Within transition-state theory on PBEsol with r2SCAN+rVV10's prefactor, one Co atom coadsorbed with 0.25 monolayer of O on Cu(111) (remark: not checked against measurements; the adatom is metastable, as it's lower once it enters or rearranges the surface; the added element's arrangement is assumed) is found to have a hopping rate per path in the easiest direction at 25 °C of 0.00040 s⁻¹, a hopping rate per path in the easiest direction at 100 °C of 0.68 s⁻¹, a hopping rate per path in the easiest direction at 250 °C of 3300 s⁻¹ and a hopping rate per path in the easiest direction at 400 °C of 370000 s⁻¹.
a single Nb adatom on Pt(111) was studied in transition-state theory on PBEsol with r2SCAN+rVV10's prefactor (remark: the same calculation in r2SCAN+rVV10 missed its lab check on barriers), where its hopping rate per path in the easiest direction at 25 °C equals 1.4e+08 s⁻¹, its hopping rate per path in the easiest direction at 100 °C equals 1.1e+09 s⁻¹, its hopping rate per path in the easiest direction at 250 °C equals 1.2e+10 s⁻¹ and its hopping rate per path in the easiest direction at 400 °C equals 4.4e+10 s⁻¹.